Calculations on rhombohedral WNi₄ [R-3m, rhombohedral] with PET-OMat-S (machine-learned potential) (remark: without LO-TO splitting) yield a highest Γ-point phonon frequency of 280 cm⁻¹.
With DFT (PBEsol), we obtain for tetragonal Cs₂TeO₄ [I-42m, tetragonal] (on the lattice of Rb2TeO4) (remark: without LO-TO splitting) a highest Γ-point phonon frequency of 792 cm⁻¹.
Calculations on monoclinic RbCuSeTe₂ [C2/c, monoclinic] with DFT (PBEsol) (remark: without LO-TO splitting) yield a highest Γ-point phonon frequency of 191 cm⁻¹.
Calculations on orthorhombic Cd₂ZnSe₃ [Imm2, orthorhombic] with DFT (PBEsol) (remark: without LO-TO splitting) yield a highest Γ-point phonon frequency of 214 cm⁻¹.
Calculations on cubic Sn₇C [P-43m, cubic] (+1.5% shear strain between [001] and [110]) with PET-MAD-S 1.6 (machine-learned potential) (remark: without LO-TO splitting) yield a highest Γ-point phonon frequency of 448 cm⁻¹.
Calculations on monoclinic Lu₂Zr₂O₇ [C2/m, monoclinic] with DFT (PBEsol) (remark: without LO-TO splitting) yield a highest Γ-point phonon frequency of 845 cm⁻¹.
With optB86b-vdW, we obtain for tetragonal MgAt₂ [P4₂/nmc, tetragonal] (remark: without LO-TO splitting) a highest Γ-point phonon frequency of 297 cm⁻¹.
With optB88-vdW, we obtain for trigonal Sr₂SI₂ [P-3m1, trigonal] (remark: without LO-TO splitting) a highest Γ-point phonon frequency of 225 cm⁻¹.
With r²SCAN+rVV10, we obtain for hexagonal SnO [P6₃mc, hexagonal] (remark: without LO-TO splitting) a highest Γ-point phonon frequency of 460 cm⁻¹.
With PET-OMat-S (machine-learned potential), we obtain for monoclinic PbSiGe₂ [C2/m, monoclinic] (remark: without LO-TO splitting) a highest Γ-point phonon frequency of 351 cm⁻¹.
With HSE06+D3(BJ), we obtain for rhombohedral TaSe₂ [R-3m, rhombohedral] (remark: without LO-TO splitting) a highest Γ-point phonon frequency of 290 cm⁻¹.
With PET-MAD-S 1.6 (machine-learned potential), we obtain for monoclinic Zn₂HgSe₂Te [Cm, monoclinic] (+0.75% shear strain between [100] and [010]) (remark: without LO-TO splitting) a highest Γ-point phonon frequency of 211 cm⁻¹.